| crystal | case | method | remark | result |
|---|---|---|---|---|
| gas-phase ion-pair dissociation e⁻ + AsS2 → AsS⁺ + S⁻ + e⁻ | - | CCSD(T)//ωB97X-D3(BJ) | not checked against measurements | reaction threshold energy from thermochemistry at 0 K 8.31 eV |
| gaseous Ti(N(CH3)2)3Cl | - | ωB97X-D3(BJ) | - | electric dipole moment 3.66 D |
| gas-phase dissociative electron attachment e⁻ + AlMe2(OSiMe3) → AlMe(OSiMe3)⁻ + CH3 | - | B2GP-PLYP-D3(BJ)//ωB97X-D3(BJ) | not checked against measurements | reaction threshold energy from thermochemistry at 0 K 2.39 eV |
| m-HfO2(-111) fluorinated to 18.3 F per nm² | reaction Hf* + CH3CN(g) → Hf(CH3CN)* at a top Hf atom (originally bonded to already come out onto the surface, 6.3 Å from its site, and has 6 F), reconstructed surface, 1.31 nm² cell | rev-vdW-DF2//r2SCAN+rVV10 | not checked against measurements; the surface has many rebuilt forms, and lower ones may exist; the surface is metastable, as it has a lower form | reaction energy of ligand uptake -0.96 eV |
| zinc blende GaN doped with 4.17% Y on the cation sites | fully relaxed Ga46Y2N48 supercell, one special quasi-random structure | r2SCAN+rVV10 | - | effective number of nearest neighbors of Ga 4.0; mean Ga bond length 1.949 Å; effective number of nearest neighbors of Y 4.0; mean Y bond length 2.186 Å; effective number of nearest neighbors of N 3.9; mean N bond length 1.953 Å |
| gaseous HfCl3(AsH3) | name: (arsine)trichlorohafnium | ωB97M-V//ωB97X-D3(BJ) | not checked against measurements | adiabatic ionisation potential (AIP) 6.14 eV |
| low-density non-crystalline InGaZnO4 (mass density 4.75 g/cm³) | Zn atom (bonded to 3 O and 1 H; to 4 O without the defect; 1.76 Å from the defect) at an O vacancy holding two H (charge 0; as two H on metals; the missing O was bonded to 1 In, 1 Ga and 1 Zn; nearest metals Ga at 2.0 Å, Zn at 2.2 Å, In at 2.2 Å, Ga at 3.0 Å and Zn at 3.7 Å) | LAK on r2SCAN geometries | such values missed their lab check; a learned potential made the glass; the sign means little, as η is near 1 | zinc-67 quadrupolar coupling C_Q 19.1 MHz |
| the gas-phase protolysis Ir(C2H4)2Cp + CH3OH → Ir(C2H4)2(CH3O) + CpH | - | transition-state theory with Eckart tunneling on ωB97M-V//ωB97X-D3(BJ) | this method missed its lab check on rates | decadic logarithm of the fraction of reactive collisions in the infinite-pressure limit at 100 °C -27.0; decadic logarithm of the fraction of reactive collisions in the infinite-pressure limit at 200 °C -21.2; decadic logarithm of the fraction of reactive collisions in the infinite-pressure limit at 300 °C -18.0; decadic logarithm of the fraction of reactive collisions in the infinite-pressure limit at 400 °C -16.1 |